Computed values

At the HSE06 level, a neutral Rh vacancy (next to 12 Rh) in YRh7 (Fm-3m) (32-atom cell, Y-rich) (remark: doubtful: it includes the strain energy of another functional's geometry) shows an energy of formation of 2.9 eV.

At the PBEsol level, a neutral vacancy on the Ba sublattice in BaAg2InSe4 (#121) (32-atom cell, μi = μi(pure element)) shows an energy of formation of 6.0 eV.

According to PBEsol, the (100) surface of MnCoNi2 (I4/mmm) (3.5 Å film) has a work function of 4.5 eV.

At the PBEsol level, Cd4ZnSTe2Se2 (C2) shows a calculated Eg of 0.5 eV.

At the MS-PBEl level, Sc3Pd2Al4 (#174) (remark: doubtful: it includes the strain energy of another functional's geometry) shows a formation energy per atom of -0.8 eV/atom.

According to r2SCAN, a neutral Li vacancy (site 1 of 2) in Li2AgInCl6 (R3) (30-atom cell) has a total spin moment ms of the cell of 0.999 Bohr magnetons and a max. atomic spin moment ms of 0.276 Bohr magnetons.

According to PBEsol, Nb6Mo5Cu (#71) has a volume per atom of 16 Å³ per atom.

At the PBEsol level, Ca replacing Ti in pseudobrookite-type MgTi2O5 (1/12 substitution) shows a total spin moment ms of the cell of 0.010 Bohr magnetons and a max. atomic spin moment ms of 0.376 Bohr magnetons.